First-principles data

1. 211 MAX phase AlNb2C, molybdenum-for-niobium substitution, on 1 of 16 sublattice sites: r2SCAN+SOC D(E) averaged from about 0.4 eV below to about 0.4 eV above E_F 0.351 states/eV per atom
2. wurtzite boron phosphide: DFT (PBE) unit-cell parameter a 3.200 angstrom, lattice parameter c 5.307 angstrom
3. InAg (Pm), cadmium-for-silver substitution (next to 6 Ag and 6 In), 20% Cd doping: r2SCAN meta-GGA D(E) averaged from about 0.4 eV below to about 0.4 eV above E_F 0.342 states/eV per atom
4. CoRuSi2Sb2 (R3m): DFT (PBEsol) D(E) averaged from about 0.4 eV below to about 0.4 eV above E_F 0.386 states/eV per atom